DFT results

Within r2SCAN+rVV10, trigonal CrTa<sub>2</sub>S<sub>6</sub> (P-31m, no. 162) is found to have a largest local moment of 2.47 μB, a volume magnetization μ<sub>0M</sub> of 0.13 T, an unsigned degree of spin polarisation at E<sub>F</sub> of 98 % and an energy of the lowest non-ferromagnetic order relative to the ferromagnetic state of 6 meV per magnetic atom.